Q: What does TASK give for boron interstitial near the heterointerface of an amorphous SiO2 film on amorphous InGaZnO4 (z = 0.6 Å into a-SiO2 (z = 0 at interface 2), nearest bonded atoms 3 O at q = +3 and 3 O at q = +1) (remark: one site in one model; a metastable level in HSE06; not converged with the cell's size; the same calculation in HSE06 missed its lab check)?
A: The transition level above valence band of amorphous InGaZnO4 (+2/+1) is 1.18 eV.

Task: estimate the ωB97M-V/SMD//B3LYP-D4 result for Si–N bond cleavage in SiF3-NHBH2 (a cluster model of SiBN) by HF in aqueous solution (microsolvated by 3 extra waters, 1 mol/L etchant, associative route) (remark: this method missed its lab check; in ωB97M-V/SMD it lies below a neighboring minimum, so is no barrier from that side).
Answer: Gibbs energy of the third transition state relative to the separated reactants (Si-N breaks, 25 °C) 16.4 kJ/mol

Q: What does r2SCAN meta-GGA give for a Ga atom (neighbours O at 1.85, 1.87, 1.92, 1.96 and 2.07 Å; nearest metal Ga at 2.89 Å) in amorphous Ga-Zn oxide (Ga:Zn = 5:1) (defect-free, quenched sample 6) (remark: not checked against measurements; a learned potential made the glass)?
A: The initial-state Ga 1s binding-energy shift (relative to its element's mean in the defect-free film) is -0.34 eV.

Task: estimate the DD-PBE0 on HSE06 geometries result for a Cr dopant on a Ga site in wurtzite gallium(III) nitride (charge -1, spin 2, about C3v symmetry, nucleus: Ga with 4 N at 1.89 to 1.96 Å, 3.2 Å from the atom with the most spin, mean of 6 alike) (remark: the isotropic part lacks core polarization).
Answer: isotropic ⁶⁹Ga hyperfine coupling a 15.5 MHz and axial ⁶⁹Ga hyperfine coupling b (A∥ = a + 2b) -0.70 MHz

Task: estimate the HSE06 hybrid DFT result for Zr on Si's site near the interface of orthorhombic Hf0.5Zr0.5O2(100) on amorphous SiO2 (1.1 Å into the amorphous SiO2 from interface 1, at a site bonded to 4 O) (remark: one site in one model).
Answer: net spin moment (charge state +1) 1 μB, length of the Zr atom's shortest bond, to O (charge state +1) 1.804 Å, intrinsic atomic orbital (IAO) charge of the Zr atom (charge state +1) 1.66 e and largest Hirshfeld spin of one atom, on O (charge state +1) 0.69 μB

Task: estimate the DD-PBE0 + transition-state theory with r²SCAN prefactors result for interstitial H in amorphous In-Hf-Zn oxide (In:Hf:Zn = 3:1:2) (145-atom sample no. 3) (remark: a learned potential made the glass; the activation energy is too high, to judge by measurements on In-Ga-Zn oxides).
Answer: log10 of the defect's diffusivity in cm²/s (charge +1, at 100 °C) -18.6, log10 of the defect's diffusivity in cm²/s (charge +1, at 200 °C) -15.0, log10 of the defect's diffusivity in cm²/s (charge +1, at 300 °C) -12.6 and log10 of the defect's diffusivity in cm²/s (charge +1, at 400 °C) -11.1

Task: estimate the r2SCAN meta-GGA result for Ti diffusion along the (21-31) twin boundary in hcp Ru (remark: this method missed its lab check; may depend on the cell's width).
Answer: migration barrier of the Ti interstitial or interstitialcy (along [-12-1-3]) 1.27 eV and migration barrier of the Ti interstitial or interstitialcy (in the plane, perpendicular to [-12-1-3]) 1.54 eV

Q: What does r²SCAN+rVV10 give for layered hexagonal Al0.67Sc0.33N (layers constrained to be planar) co-doped with 4.17% Zn on the cation sublattice and 4.17% O on the anion sublattice (zero external stress, random alloy modelled by one Al30Sc16Zn2N46O2 SQS)?
A: The effective coordination number of Al is 4.5, the mean bond length of Al is 1.971 Å, the effective coordination number of Sc is 4.8, the mean bond length of Sc is 2.105 Å, the effective coordination number of Zn is 4.6 and the mean bond length of Zn is 2.080 Å.

Q: What does TASK on r²SCAN geometries give for heavily Cd-doped InAlP2 (P-4m2) with 3.12% substitution on the In sublattice (3.4×10²⁰ cm⁻³) (ordered alloy, neutral dopants in a periodic supercell, undoped r2SCAN lattice parameters, without SOC) (remark: not checked against measurements)?
A: The shift on doping of the lowest level into which the valence band edge splits is -0.260 eV, the spectral weight of the lowest level into which the valence band edge splits is 12 %, the shift on doping of the second-lowest level into which the valence band edge splits is 0.076 eV and the spectral weight of the second-lowest level into which the valence band edge splits is 87 %.

Task: estimate the ωB97M-V//ωB97X-D3(BJ) result for the ligand redistribution ZrH2Cl2(g) + BH3(g) → ZrH3Cl(g) + BH2Cl(g) (remark: not checked against measurements).
Answer: reaction enthalpy at 298 K 117.3 kJ/mol, Gibbs energy of reaction at 100 °C and 1 bar 113.8 kJ/mol, Gibbs energy of reaction at 200 °C and 1 bar 112.7 kJ/mol, Gibbs energy of reaction at 300 °C and 1 bar 111.6 kJ/mol and Gibbs energy of reaction at 400 °C and 1 bar 110.5 kJ/mol

Task: estimate the HSE06 on r²SCAN geometries result for an extra Ni atom in amorphous SiOₓ with x = 1.5 (charge +2, Fermi level at mid-gap, mean over cells' lowest sites) (remark: not checked against measurements; the glass is a bond-switching model; this method may prefer other sites).
Answer: solution energy (against a free Ni atom) 1.04 eV

Task: estimate the r2SCAN meta-GGA result for a Se dopant on a P site next to a H interstitial in ZB indium(III) phosphide (charge state 0) (remark: such values missed their lab check, which had only other elements; one k-point can split like atoms by about 0.3 eV).
Answer: initial-state In 3d binding-energy shift from the perfect crystal (one atom 0.6 Å from the defect's centre) -0.36 eV, initial-state P 2p binding-energy shift from the perfect crystal (mean over 3 atoms 2.6 Å from the defect's centre) -0.15 eV, initial-state In 3d binding-energy shift from the perfect crystal (mean over 3 atoms 4.1 Å from the defect's centre) -0.13 eV, initial-state In 3d binding-energy shift from the perfect crystal (mean over 3 atoms 4.3 Å from the defect's centre) 0.33 eV, initial-state P 2p binding-energy shift from the perfect crystal (mean over 3 atoms 4.9 Å from the defect's centre) -0.12 eV and initial-state P 2p binding-energy shift from the perfect crystal (one atom 5.0 Å from the defect's centre) 0.08 eV

Task: estimate the PBE0-D3(BJ)//ωB97X-D3(BJ) result for the reactant complex of the gas-phase protolysis Ga(C2H5)2F + HF → Ga(C2H5)F2 + C2H6 (singlet) (remark: not checked against measurements).
Answer: enthalpy at 298 K relative to the separated reactants -49.8 kJ/mol

Task: estimate the r2SCAN meta-GGA result for a Ga atom (bonded to 4 O; 3.15 Å from the defect) at an O vacancy (charge +2; the missing O was bonded to 2 In and 1 Ga; nearest metals In at 2.1 Å, In at 2.7 Å, Ga at 3.0 Å, Ga at 3.0 Å and Ga at 3.2 Å) in non-crystalline In-Ga oxide of metal composition In:Ga = 1:1 (remark: not checked against measurements; a learned potential made the glass; includes a lasting rearrangement of the glass; without the cell's charged background, about 0.2 eV higher per unit of positive charge; with the core hole its sign may differ).
Answer: initial-state Ga 1s binding-energy shift (relative to its element's mean in the defect-free film) -0.02 eV and initial-state Ga 1s binding-energy shift (relative to the same atom without the defect) -0.03 eV

Q: What does LAK on r²SCAN geometries give for an O atom (bonded to 2 Ga and 1 Zn; 3.84 Å from the defect) at an O vacancy (charge 0; the missing O was bonded to 1 Ga and 2 Zn; nearest metals Ga at 1.5 Å, Zn at 1.5 Å, Zn at 1.9 Å, Ga at 3.0 Å and Zn at 3.3 Å) in amorphous Ga-Zn oxide (Ga:Zn = 1:2) (remark: such values missed their lab check; a learned potential made the glass)?
A: The quadrupole coupling C_Q of ¹⁷O is 4.18 MHz.

Task: estimate the ωB97X-D3(BJ) result for the gas-phase ligand exchange Ir(hfac)(CO)2 + SiH3N(CH3)2 → Ir(N(CH3)2)(CO)2 + SiH3OC(CF3)(CHC(CF3)(O)) (hfac: hexafluoroacetylacetonate).
Answer: Ir-O distance (reacting bond in the first reactant) 2.05 Å, Ir-O Mayer bond order (reacting bond in the first reactant) 0.88, Hirshfeld charge on the Ir in the first reactant 0.10 e, Si-N distance (reacting bond in the second reactant) 1.72 Å, Si-N Mayer bond order (reacting bond in the second reactant) 1.11 and Hirshfeld charge on the Si in the second reactant 0.34 e

Q: What does r2SCAN meta-GGA give for an In atom (bonded to 5 O; 2.45 Å from the defect) at interstitial H (charge +1; as a hydroxyl; nearest metals Zn at 2.3 Å, In at 2.4 Å, In at 2.6 Å, In at 2.7 Å and In at 3.5 Å) in amorphous In-Ga-Zn-O (In:Ga:Zn = 3:2:1) (remark: such values missed their lab check, which had only other elements; a learned potential made the glass)?
A: The quadrupole coupling C_Q of ¹¹⁵In is 156 MHz and the field-gradient asymmetry η is 0.47.

Task: estimate the CCSD(T)//ωB97X-D3(BJ) result for the gas-phase reaction between ReF6 and SiCl3 yielding ReF5 and SiCl3F by abstraction (remark: the same calculation in ωB97M-V missed its lab check on transition metals' reaction enthalpies; strong spin-orbit coupling is left out).
Answer: reaction enthalpy at 298 K -287.1 kJ/mol

Task: estimate the r²SCAN+rVV10 result for the reaction N-H* + [Cu(iPr-amd)]2 → N-Cu2(iPr-amd)* + HiPr-amd (first ligand exchange; iPr-amd = N,N'-diisopropylacetamidinato) on β-Si3N4(0001) slab with 6.0 NH2 and 6.0 NH surface sites per nm² (periodic cell with a 1.50 nm² cross section).
Answer: highest occupied level of the slab (before the step, relative to vacuum) -4.24 eV, lowest unoccupied level of the slab (before the step, relative to vacuum) -0.54 eV, highest occupied level of the slab (after the step, with any gaseous product gone, relative to vacuum) -3.60 eV and lowest unoccupied level of the slab (after the step, with any gaseous product gone, relative to vacuum) -0.63 eV

Task: estimate the HSE06 ΔSCF on r²SCAN+rVV10 geometries result for a surface Ge atom (bonded to 3 Si, and to Si of the adsorbate; 0.4 Å below the adsorbate-free surface's top heavy atom) beside reacted SiH2Cl2 (split into ClH2Si (on Ge) and Cl (on Si)) on Si0.5Ge0.5(100)-p(2×2) (clean, asymmetric-dimer model) (θ = 0.82 nm⁻²) (remark: its lab check passed, but had no case like this; one random arrangement of the alloy; a 3p hole stands in for the 3d one; other products may be lower).
Answer: core-level Ge 3d5/2 binding energy (from the vacuum level of the adsorbate-free surface, calibrated to one measured line) 34.11 eV and core-level Ge 3d5/2 binding-energy shift (relative to the substrate's own line) 0.17 eV

Q: What does PBEsol (partly with r²SCAN force constants) + T-matrix and Boltzmann transport give for a Pt dopant on a Ga site in IGZO (ZnInGaO4) (R3m) (1×10²⁰ cm⁻³ of off-center platinum in the -1 charge state, ordered host model, no scattering by free electrons or holes, mean over crystal directions) (remark: the same calculation in r2SCAN missed its lab check on dopants that give free carriers; the defect's scattering is probably a little low; the real, disordered material conducts heat much less well)?
A: The lattice thermal conductivity at 300 K (free paths limited by boundaries to 20 nm) is 4.29 W/(m K), the lattice thermal conductivity at 300 K (free paths limited by boundaries to 100 nm) is 6.72 W/(m K) and the lattice thermal conductivity at 300 K (free paths limited by boundaries to 1000 nm) is 10.8 W/(m K).

Q: What does RPBE//r²SCAN+rVV10 give for the ligand transfer F* + B(CH3)3 → CH3* + BF(CH3)2, which hands CH3 to a top Al atom (originally bonded to 5 F) on (11-20) face of alpha-AlF3 (lateral cell area of 1.39 nm²) (remark: r2SCAN+rVV10 missed its lab check on barriers; a more strongly bound state lies off this path)?
A: The overall barrier (largest rise from any state to a later one, desorption included) is 0.74 eV.

Task: estimate the PBEsol ΔSCF on r²SCAN geometries result for a missing N atom next to a H interstitial in hexagonal boron nitride (at the measured lattice, charge 0, atom: N with 3 B at 1.46 to 1.51 Å, 2.4 Å from the defect) (remark: such values missed their lab check).
Answer: core-level N 1s binding-energy shift (relative to the perfect crystal) 0.15 eV

Q: What does rev-vdW-DF2 give for the band of the umbrella of CH3 bonded to Al (one mode per cell) at the reacting site before the step Cl* + AlMe2* → AlMe2Cl (earlier: AlMe2Cl monomer dissociates at its bond to Cl) on pristine Ir(111) slab (lateral cell size 1.0 nm²) (remark: such values missed their lab check in r2SCAN+rVV10)?
A: The harmonic wavenumber is 1164 cm-1.